Calculated properties

r²SCAN + one-dimensional multiphonon theory with HSE06 coupling predicts that the Ge–Si complex (Ge_Si–Si_C) in 4H-SiC (hk configuration, Si(h) and C(k) sites, total magnetic moment 1 μ_B for q = +1 and 0 μ_B for q = 0) (remark: the same atoms are lower as another defect; near or past the s-wave limit, so it only shows fast capture; such values missed their lab check badly, and real capture can be far faster) has a hole capture cross section by direct multiphonon emission at 300 K for the defect in charge state 0 of 1.6e-14 cm².
DD-r²SCAN + one-dimensional multiphonon theory with HSE06 coupling gives the Ti–H complex (Ti_Si–H_i) in β-Si3N4 (net magnetization 1 μB (q = 0), 0 μB (q = -1), metastable geometry for q = -1) (remark: a lower electronic state was found; such values missed their lab check badly, and real capture can be far faster) a direct NMP electron capture cross section, 300 K, charge state 0 of 3.7e-15 cm².
r²SCAN + one-dimensional multiphonon theory with HSE06 coupling gives Ga incorporated on the Sn sublattice in tetragonal rutile SnO2 (μ_tot(q = 0) = 1 μB, μ_tot(q = -1) = 0 μB) (remark: from an extrapolated curve; near or past the s-wave limit, so it only shows fast capture; such values missed their lab check badly, and real capture can be far faster) a hole capture cross section by direct multiphonon emission at 300 K for the defect in charge state -1 of 6.4e-14 cm².
DD-r²SCAN + one-dimensional multiphonon theory with HSE06 coupling predicts that the Ga–vacancy complex (Ga_Zn–V_Zn) in InGaZnO4 (P2/m) (no cation disorder, net spin moment per supercell 1 μB in charge state +2 and 0 μB in charge state +1) (remark: one charge is never the lowest (negative U); from an extrapolated curve; depends on where the coupling is taken; such values missed their lab check badly, and real capture can be far faster) has a hole capture cross section by direct multiphonon emission at 300 K for the defect in charge state +1 of 2.3e-18 cm².
HISS + one-dimensional multiphonon theory with HSE06 coupling gives the Lu–Lu complex (Lu_Hf–Lu_Hf) in monoclinic HfO2 (P21/c) (net magnetization 1 μB (q = -1), 0 μB (q = -2), metastable geometry for q = -2) (remark: one charge is never the lowest (negative U); the pair isn't bound at some charges; the host also self-traps holes; from an extrapolated curve; near or past the s-wave limit, so it only shows fast capture; such values missed their lab check badly, and real capture can be far faster) a hole capture cross section by direct multiphonon emission at 300 K for the defect in charge state -2 of 3.9e-12 cm².
r²SCAN + one-dimensional multiphonon theory with HSE06 coupling gives a vacancy of Ga next to interstitial H in beta-Ga2O3 (C2/m) (on the Ga site with 4 O neighbours at a mean 1.84 Å, net spin 1 μB at charge -1 and 0 μB at charge -2, in a metastable form at charge -2) (remark: the host also self-traps holes; from an extrapolated curve; other routes probably dominate; near or past the s-wave limit, so it only shows fast capture; such values missed their lab check badly, and real capture can be far faster) a hole capture cross section by direct multiphonon emission at 300 K for the defect in charge state -2 of 3e-14 cm².
DD-r²SCAN + one-dimensional multiphonon theory with HSE06 coupling gives C on Al's site next to a vacancy of O in alpha-Al2O3 (R-3c) (net spin 1 μB at charge +2 and 0 μB at charge +1) (remark: one charge is never the lowest (negative U); a lower electronic state was found; one vibration describes it poorly; such values missed their lab check badly, and real capture can be far faster) a hole capture cross section by direct multiphonon emission at 300 K for the defect in charge state +1 of 2e-21 cm².
DD-r²SCAN + one-dimensional multiphonon theory with HSE06 coupling gives Co incorporated on the In sublattice in c-In2O3 (In site with 6 O ligands, mean bond length 2.18 Å, net spin moment 3 μB when the charge is +1 and 4 μB when it is 0, metastable geometry at charge +1) (remark: other routes probably dominate; such values missed their lab check badly, and real capture can be far faster) a direct NMP electron capture cross section, 300 K, charge state +1 of 3.3e-20 cm².
DD-r²SCAN + one-dimensional multiphonon theory with HSE06 coupling predicts that the C–S complex (C_Si–S_Si) in diamond cubic Si (Fd-3m) (μ_tot(q = +1) = 1 μB, μ_tot(q = 0) = 0 μB) (remark: from an extrapolated curve; other routes probably dominate; such values missed their lab check badly, and real capture can be far faster) has a hole capture cross section by direct multiphonon emission at 300 K for the defect in charge state 0 of 1.1e-16 cm².
HSE06 + one-dimensional multiphonon theory predicts that vanadium incorporated on the La sublattice in hexagonal La2O3 (μ_tot(q = +2) = 0 μB, μ_tot(q = +1) = 1 μB) (remark: from an extrapolated curve; other routes probably dominate; depends on where the coupling is taken; such values missed their lab check badly, and real capture can be far faster) has a direct NMP electron capture cross section, 300 K, charge state +2 of 2e-17 cm², a direct NMP electron capture cross section, 150 K, charge state +2 of 3.6e-18 cm², a direct NMP electron capture cross section, 450 K, charge state +2 of 9e-17 cm², a direct multiphonon rate coefficient for electron capture at T = 300 K into the defect with initial charge q = +2 of 2.3e-10 cm³/s and an Ea of the electron capture cross section around 300 K, defect initially in charge state +2 of 0.09 eV.
r²SCAN + one-dimensional multiphonon theory with HSE06 coupling predicts that Au incorporated on the Hf sublattice in ordered Hf0.5Zr0.5O2 (Pc) (μ_tot(q = -2) = 1 μB, μ_tot(q = -3) = 0 μB) (remark: it has rearranged away from the named sites; one vibration describes it poorly; depends on where the coupling is taken; such values missed their lab check badly, and real capture can be far faster) has a direct NMP electron capture cross section, 300 K, charge state -2 of 1.8e-19 cm².
HSE06 + one-dimensional multiphonon theory gives Pt incorporated on the Mg sublattice in B1 MgO (μ_tot(q = +2) = 0 μB, μ_tot(q = +1) = 1 μB) (remark: the carrier changes its orbital on the way; from an extrapolated curve; other routes probably dominate; such values missed their lab check badly, and real capture can be far faster) a direct NMP electron capture cross section, 300 K, charge state +2 of 1.1e-17 cm², a direct NMP electron capture cross section, 150 K, charge state +2 of 1.1e-17 cm², a direct NMP electron capture cross section, 450 K, charge state +2 of 2.3e-17 cm², a direct multiphonon rate coefficient for electron capture at T = 300 K into the defect with initial charge q = +2 of 2.1e-10 cm³/s and an Ea of the electron capture cross section around 300 K, defect initially in charge state +2 of 0.03 eV.
r²SCAN + one-dimensional multiphonon theory with HSE06 coupling predicts that Si incorporated on the Y sublattice in bixbyite Y2O3 (Y site with 6 O ligands, mean bond length 2.28 Å, net spin moment 0 μB when the charge is -1 and 1 μB when it is -2, metastable geometry at charge -1) (remark: it has rearranged away from the named sites; other routes probably dominate; such values missed their lab check badly, and real capture can be far faster) has a direct NMP electron capture cross section, 300 K, charge state -1 of 3.2e-19 cm².
HISS + one-dimensional multiphonon theory with HSE06 coupling gives N incorporated on the O sublattice in hafnon (HfSiO4) (μ_tot(q = 0) = 1 μB, μ_tot(q = -1) = 0 μB) (remark: other routes probably dominate; such values missed their lab check badly, and real capture can be far faster) a hole capture cross section by direct multiphonon emission at 300 K for the defect in charge state -1 of 3e-20 cm².
HISS + one-dimensional multiphonon theory with HSE06 coupling predicts that Si on Ga's site next to interstitial H in wurtzite GaN (P63mc) (net spin 1 μB at charge +1 and 0 μB at charge 0) (remark: one charge is never the lowest (negative U); the pair isn't bound at some charges; such values missed their lab check badly, and real capture can be far faster) has a direct NMP electron capture cross section, 300 K, charge state +1 of 6.3e-15 cm² and a hole capture cross section by direct multiphonon emission at 300 K for the defect in charge state 0 of 2e-15 cm².
r²SCAN + one-dimensional multiphonon theory with HSE06 coupling gives C on O's site in monoclinic ZrO2 (P21/c) (on the O site with 4 Zr neighbours at a mean 2.21 Å, net spin 1 μB at charge -1 and 0 μB at charge -2) (remark: one charge is never the lowest (negative U); such values missed their lab check badly, and real capture can be far faster) a direct NMP electron capture cross section, 300 K, charge state -1 of 1.6e-20 cm².
HSE06 + one-dimensional multiphonon theory gives Re incorporated on the Ti sublattice in antiferrodistortive SrTiO3 (μ_tot(q = +1) = 2 μB, μ_tot(q = 0) = 3 μB) (remark: the carrier changes its orbital on the way; depends on the cell's size; may include a distortion of the host itself; from an extrapolated curve; such values missed their lab check badly, and real capture can be far faster) a hole capture cross section by direct multiphonon emission at 300 K for the defect in charge state 0 of 7.2e-21 cm², a hole capture cross section by direct multiphonon emission at 150 K for the defect in charge state 0 of 3.2e-21 cm², a hole capture cross section by direct multiphonon emission at 450 K for the defect in charge state 0 of 2.7e-20 cm², a nonradiative hole capture coefficient at 300 K, direct multiphonon emission, for a centre initially in charge state 0 of 4.7e-14 cm³/s and an activation energy of the hole capture cross section near 300 K for charge state 0 of 0.06 eV.
HISS + one-dimensional multiphonon theory with HSE06 coupling gives a native C interstitial in C (Fd-3m) (net magnetization 1 μB (q = -1), 0 μB (q = -2), metastable geometry for q = -2) (remark: one charge would lose its carrier to a band; such values missed their lab check badly, and real capture can be far faster) a direct NMP electron capture cross section, 300 K, charge state -1 of 7.4e-20 cm².
r²SCAN + one-dimensional multiphonon theory with HSE06 coupling gives an Al-on-As antisite in B3 AlAs (μ_tot(q = 0) = 2 μB, μ_tot(q = -1) = 1 μB) (remark: from an extrapolated curve; other routes probably dominate; such values missed their lab check badly, and real capture can be far faster) a direct NMP electron capture cross section, 300 K, charge state 0 of 1.8e-20 cm² and a hole capture cross section by direct multiphonon emission at 300 K for the defect in charge state -1 of 8.3e-20 cm².
DD-r²SCAN + one-dimensional multiphonon theory with HSE06 coupling predicts that the Zn–vacancy complex (Zn_Al–V_Al) in 2H-AlN (μ_tot(q = +1) = 3 μB, μ_tot(q = 0) = 2 μB) (remark: the same atoms are lower as another defect; the spin is unsure; may be a broken-symmetry spin state; from an extrapolated curve; near or past the s-wave limit, so it only shows fast capture; such values missed their lab check badly, and real capture can be far faster) has a hole capture cross section by direct multiphonon emission at 300 K for the defect in charge state 0 of 3.1e-14 cm².
DD-r²SCAN + one-dimensional multiphonon theory with HSE06 coupling predicts that the As–P complex (As_Ge–P_Ge) in diamond-cubic Ge (net magnetization 1 μB (q = +1), 0 μB (q = 0), metastable geometry for q = 0) (remark: the pair isn't bound at some charges; such values missed their lab check badly, and real capture can be far faster) has a hole capture cross section by direct multiphonon emission at 300 K for the defect in charge state 0 of 7.2e-16 cm².
r²SCAN + one-dimensional multiphonon theory with HSE06 coupling gives the O–H complex (O_As–H_i) in zinc-blende GaAs (net magnetization 1 μB (q = +1), 0 μB (q = 0), metastable geometry for q = 0) (remark: one charge is never the lowest (negative U); it has rearranged away from the named sites; one vibration describes it poorly; from an extrapolated curve; such values missed their lab check badly, and real capture can be far faster) a hole capture cross section by direct multiphonon emission at 300 K for the defect in charge state 0 of 5e-17 cm².
HISS + one-dimensional multiphonon theory with HSE06 coupling gives a native B interstitial in c-BN (μ_tot(q = +3) = 0 μB, μ_tot(q = +2) = 1 μB) (remark: one charge is never the lowest (negative U); one vibration describes it poorly; from an extrapolated curve; near or past the s-wave limit, so it only shows fast capture; such values missed their lab check badly, and real capture can be far faster) a direct NMP electron capture cross section, 300 K, charge state +3 of 4.8e-13 cm².
DD-r²SCAN + one-dimensional multiphonon theory with HSE06 coupling predicts that Zn on Ge's site in rutile GeO2 (P42/mnm) (net spin 2 μB at charge 0 and 1 μB at charge -1, in a metastable form at charge 0) (remark: a lower electronic state was found; a real capture probably passes through an excited state; from an extrapolated curve; near or past the s-wave limit, so it only shows fast capture; such values missed their lab check badly, and real capture can be far faster) has a hole capture cross section by direct multiphonon emission at 300 K for the defect in charge state -1 of 1.1e-12 cm².